First-principles data

Task: estimate the HSE result for TiRuAl (P-62m).
Answer: calculated band gap 0.00 eV

Task: estimate the HSE result for CaC4O4 (I41/amd).
Answer: calculated band gap 5.45 eV